{"formula": "B4 ZnO", "case": "Mo replacing Zn, overall spin moment 0 μB when the defect charge is +4, 1 μB when it is +3", "xc": "HISS + one-dimensional multiphonon theory with HSE06 coupling", "remark": "an unsure charge correction; from an extrapolated curve; other routes probably dominate; such values missed their lab check badly, and real capture can be far faster", "σn (direct multiphonon, 300 K, q = +4) [cm²]": 2.7e-22}
{"formula": "zinc blende CdTe", "case": "Bi replacing Cd", "xc": "r2SCAN+rVV10 with HSE06 band edges + a polaron self-interaction correction", "remark": "such peaks were too low in GaN", "PL band maximum ħω_max for radiative capture of a VBM hole in charge state 0 [eV]": 0.81}
{"formula": "clean iridium (111) surface", "case": "ordered monolayer of the carboxylic acid C13H26O2 (R-COOH → RCOO* + ½ H2, R = dodecyl), 2-molecule cell, 4.49 molecules/nm²", "xc": "rev-vdW-DF2", "remark": "this kind of calculation missed its lab check", "film thickness from the topmost atom of the uncoated substrate to the topmost atom of the monolayer, ignoring hydrogen [angstrom]": 14.8}
{"formula": "amorphous mixed oxide of indium, gallium and zinc in the atomic proportions 1:4:1", "case": "Zn atom (bonded to 4 O at 1.90 to 2.16 Å), pristine structure from quench run 8", "xc": "LAK on r2SCAN geometries", "remark": "such values missed their lab check; a learned potential made the glass", "⁶⁷Zn NMR quadrupolar coupling parameter C_Q [MHz]": -27.6}
{"formula": "amorphous Ga-Zn oxide (Ga:Zn = 5:1)", "case": "Ga atom (bonded to 4 O; 3.38 Å from the defect) at an O vacancy holding two H (charge +2; as one H on metal and a hydroxyl; the missing O was bonded to 2 Ga and 1 Zn; nearest metals Ga at 1.8 Å, Ga at 2.1 Å, Zn at 2.5 Å, Ga at 2.9 Å and Ga at 3.1 Å)", "xc": "DFT (r2SCAN)", "remark": "such values missed their lab check; a learned potential made the glass; the sign means little, as η is near 1", "gallium-71 quadrupolar coupling C_Q [MHz]": -29.7, "EFG asymmetry parameter η": 0.92}
{"formula": "bare Rh(111) surface", "case": "O atom (in C3NiO3; bonded to C; O-C 1.14 Å) of the adsorbed product of the step Ni(CO)4 → Ni(CO)3* + CO*, adsorbed at an areal density of 1.01/nm²", "xc": "RPBE ΔSCF on r2SCAN+rVV10 geometries", "remark": "its lab check passed, but had no case like this; the product may have lower forms; a charge-transfer final state, so the main line may lie higher", "O 1s binding energy (referenced to the Fermi level, calibrated to one measured line) [eV]": 532.52}
{"formula": "α-Ge", "case": "substitutional C complexed with substitutional P, overall spin moment 1 μB when the defect charge is 0, 0 μB when it is -1", "xc": "HISS", "remark": "the pair isn't bound at some charges; from an extrapolated curve; such barriers missed their lab check, and real ones can be far lower", "classical barrier to hole trapping by the defect in charge state -1, from configuration-coordinate curves [eV]": 1.23}
{"formula": "monoclinic HfO2", "case": "Se replacing O, threefold O site, neutral, Se relaxed off-site", "xc": "DFT (r2SCAN)", "shortest Se–Hf distance among the neighbors of Se and of its initial site [angstrom]": 2.44, "k_stretch(Se–Hf) for the Hf closest to Se among those adjacent to it or to its initial site [eV/Å²]": 12.3, "d(Se–Hf) for the 2nd closest Hf neighboring Se or its starting site [angstrom]": 2.44, "k_stretch(Se–Hf) for the 2nd nearest Hf neighbouring Se or its starting site [eV/Å²]": 13.2, "Se–Hf distance for the 3rd nearest Hf atom among the neighbors of Se and of its initial site [angstrom]": 2.64, "Se–Hf stretching force constant for the 3rd nearest Hf among the neighbors of Se and of its initial site [eV/Å²]": 5.2}
{"formula": "MgAl2O4 spinel", "sg": "No. 227", "case": "Pt replacing Mg", "xc": "r2SCAN with HSE06 band edges", "ZPL of the conduction-band-to-defect transition (initial charge state +1) [eV]": 4.07, "relaxation energy E_rel (electron capture, initial charge +1) [eV]": 1.03, "average phonon energy for electron capture in charge state +1 [meV]": 86, "lower bound to the Huang-Rhys S factor for electron capture at a centre in charge state +1": 12.0, "classical electron capture barrier for charge state +1 [eV]": 2.24, "emission linewidth at 300 K for electron capture by the +1 charge state [eV]": 0.73}
{"formula": "wurtzite GaN", "sg": "No. 186", "case": "Pt interstitial, charge state +4", "xc": "DFT (r2SCAN)", "mean Bader charge per atom for 2 Ga atoms lying 3.7 Å from the defect center [e]": 1.64, "Bader effective charge of an individual N atom at a distance of 3.8 Å from the defect center [e]": -1.60}
{"formula": "defect complex of C_O and H near the interface of amorphous HfO2 on amorphous InGa3Zn2O8", "case": "in the amorphous InGa3Zn2O8, 6.8 Å away from interface 2", "xc": "hybrid DFT (HSE06)", "remark": "one site in one model; the defect moves or rebonds away from this site; an unsure charge correction; the passivant doesn't stay bonded at the defect; includes a wider rearrangement of the stack; not checked against measurements", "binding energy Eb referenced to an isolated H atom, positive for a bound state, for the Fermi level at the valence band maximum of amorphous InGa3Zn2O8 [eV]": 5.12, "binding energy Eb referenced to an isolated H atom, positive for a bound state, for the Fermi level at the middle of the amorphous InGa3Zn2O8 band gap [eV]": 3.68}
{"formula": "SiH2CH3* on Ni/Si-terminated NiSi(111) precovered with 8.6 CO/nm²", "case": "periodic surface cell of 1.16 square nanometres", "xc": "RPBE//rev-vdW-DF2", "remark": "the same calculation in rev-vdW-DF2 missed its lab check on clean surfaces; the surface itself rearranges; the layer rearranges into a higher form than its reference, and a lower one may exist", "formation energy (gas-phase references: CH4, SiH4, H2) [eV]": 1.05, "adsorption energy difference from the bare surface (positive if weaker) [eV]": 1.20}
{"formula": "C_Si–F complex near the interface between SiO2 and the polar faces of 4H-SiC", "case": "in the 4H-SiC, 5.8 Å away from interface 1 with SiO2, Si face (0001)", "xc": "HISS", "remark": "one site in one model; shallow levels aren't counted; includes a wider rearrangement of the stack", "equilibrium charge state for EF = E_VBM of 4H-SiC [e]": 3, "stable charge q for a Fermi energy at the 4H-SiC conduction-band edge [e]": -1}
{"formula": "regular Al-O bond in the near-interface region of Al2O3 on the (001) surface of Ge", "case": "0.9 Å into the amorphous Al2O3 from interface 1, the upper (001) face of Ge against Al2O3, total charge 0, reaction: Al-O + H2O → Al-OH + H-O", "xc": "HISS", "remark": "one path at one site in one model; an end point may not be fully relaxed; the end is hardly a minimum; the climb out of an intermediate well exceeds this barrier; more than one step, with one saddle converged; not checked against measurements", "Ea,rev [eV]": 0.01}
{"formula": "argutite (GeO2)", "case": "Ti interstitial, at the lowest point of the migration energy curve", "xc": "hybrid DFT (HSE06)", "remark": "not checked against measurements", "minimum principal component of the elastic dipole tensor, charge state +2, Fermi level at the valence band maximum (positive for expansion) [eV]": 33.1, "intermediate principal component of the defect elastic dipole in charge state +2, Fermi energy at the valence-band maximum, positive for a defect that expands the host [eV]": 46.1, "highest principal component of the elastic dipole tensor, P_max (charge state +2, Fermi level at the valence band maximum, positive for expansion of the host) [eV]": 47.0}
{"formula": "amorphous mixed oxide of indium, gallium and zinc in the atomic proportions 4:1:1", "case": "O atom (neighbours In at 2.14 Å (which has 5 O), In at 2.16 Å (5 O), In at 2.21 Å (5 O), In at 2.23 Å (6 O); 2.68 Å from the defect) at an O vacancy holding one H (charge +1; as H on metal; the missing O was bonded to 4 In; nearest metals In at 2.1 Å, In at 2.2 Å, In at 2.3 Å, In at 2.8 Å and In at 3.8 Å)", "xc": "LAK ΔSCF on r2SCAN geometries", "remark": "not checked against measurements; a learned potential made the glass; without the cell's charged background, about 0.2 eV higher per unit of positive charge", "EB(O 1s) − ⟨EB(O 1s, defect-free film)⟩ [eV]": 0.33}
{"formula": "corundum (Al2O3)", "case": "Ga replacing Al complexed with La replacing Al, charge +1, spin 1/2, about C1 symmetry, nucleus: O with 4 Al at 1.86 to 1.99 Å, 2.52 Å from the atom with the most spin", "xc": "hybrid DFT (HSE06)", "site-projected net spin of p character (PAW sphere) [electrons]": 0.036}
{"formula": "amorphous Si3N4 with 4.3 NH2 and 4.3 NH per nm²", "case": "etch step (*N)3SiF + HCl(g) → (*N)2SiClF + *NH (HCl breaking the Si-N back bond), at the Si that starts bonded to F at 1.61, N at 1.74, N at 1.74 and N at 1.75 Å, whose 1.74 Å bond breaks, 1.16 nm² cell", "xc": "rev-vdW-DF2//r2SCAN+rVV10", "remark": "not checked against measurements; a proton is already shared or passed in the adsorbed state; one patch of a glass that a learned potential made; one site of one small amorphous model; the surface is metastable, as it has a lower form", "E_ads of the reactant (negative if bound) [eV]": -1.01}
{"formula": "clean GaAs(110) surface", "case": "C atom (in CH3; bonded to 3 H, and to Ga of the surface) of the adsorbed product of the step AlMe3 → AlMe2* + Me*, adsorbed at an areal density of 0.74/nm²", "xc": "HSE06 ΔSCF on r2SCAN+rVV10 geometries", "remark": "its lab check passed, but had no case like this; the product may have lower forms", "C 1s BE (vs. E_vac of the adsorbate-free surface, one-point calibration to experiment) [eV]": 287.93}
{"formula": "substitutional Be on the Ta site in amorphous Ru50Ta50", "case": "mean of the per-site values", "xc": "PBEsol on r2SCAN geometries", "remark": "not checked against measurements; a learned potential made the glass; only 2 sites gave a value", "formation energy of the substitutional atom, bulk Be and Ta references [eV]": 0.66}
{"formula": "Si0.5Ge0.5(100) with each Si–Ge dimer capped by OH at Si and H at Ge, alternating sides along the row", "case": "etch step (*GeH)(*Si)2Si(OH) + HF(g) → (*GeH)(*Si)2SiF + H2O(g) (HF replacing OH), scission of the 1.66 Å bond at the Si center initially coordinated by one O (1.66 Å), two Si (2.35, 2.36 Å) and one Ge (2.47 Å), 1.22 nm² cell", "xc": "r2SCAN+rVV10", "remark": "one random arrangement of the alloy", "Si-F distance at the transition state (a bond that the reaction forms) [Å]": 2.08, "O-H distance at the transition state (a bond that the reaction forms) [Å]": 1.05, "fluorine–hydrogen separation in the transition state for the bond that breaks [angstrom]": 1.39, "silicon–oxygen separation in the transition state for the bond that breaks [angstrom]": 1.86, "TS imag. freq. (lower limit) [cm^-1]": 387}
{"formula": "α-cristobalite SiO2(101) with a single-silanol surface concentration of 4.9 × 10¹⁴ cm⁻²", "case": "reaction O-InMe(dmp)* + NH3 → O-In(NH2)(dmp)* + CH4 (co-reactant's ligand exchange; following O-H* + InMe2(dmp) → O-InMe(dmp)* + CH4; the grafted In is bonded to one O of the surface; dmp = 3-dimethylaminopropyl), computational cell spanning 1.63 nm^2", "xc": "transition-state theory on HSE06-D3(BJ)//r2SCAN+rVV10", "remark": "r2SCAN+rVV10 missed its lab check on barriers; a higher saddle may lie on the way", "lg(r/s⁻¹) per vacant site for reaction from the gas phase at 100 °C and 1 Torr": -6.8, "lg(r/s⁻¹) per vacant site for reaction from the gas phase at 200 °C and 1 Torr": -4.9, "lg(r/s⁻¹) per vacant site for reaction from the gas phase at 300 °C and 1 Torr": -3.7, "lg(r/s⁻¹) per vacant site for reaction from the gas phase at 400 °C and 1 Torr": -2.9, "log10 of the first-order rate constant in s⁻¹ for barrier crossing from the adsorbed state at 100 °C": -4.9, "log10 of the first-order rate constant in s⁻¹ for barrier crossing from the adsorbed state at 200 °C": -1.3}
{"formula": "gaseous AsCl2(NEt2)", "case": "name: dichloro(diethylamino)arsine", "xc": "binary-encounter-Bethe (BEB) theory on G0W0 levels//ωB97X-D3(BJ)", "remark": "not checked against measurements", "Maxwell-averaged electron ionisation rate coefficient ⟨σv⟩ at Te = 2 eV [m³/s]": 5.7e-16, "Maxwell-averaged electron ionisation rate coefficient ⟨σv⟩ at Te = 3 eV [m³/s]": 4.9e-15, "Maxwell-averaged electron ionisation rate coefficient ⟨σv⟩ at Te = 5 eV [m³/s]": 3.3e-14, "Maxwell-averaged electron ionisation rate coefficient ⟨σv⟩ at Te = 10 eV [m³/s]": 1.7e-13}
{"formula": "Hf2Si", "sg": "No. 140", "case": "N interstitial complexed with the Hf vacancy", "xc": "LAK + defect scattering theory", "remark": "not checked against measurements", "orientationally averaged specific residual resistivity (dilute limit) [μΩ cm per at.%]": 87.9}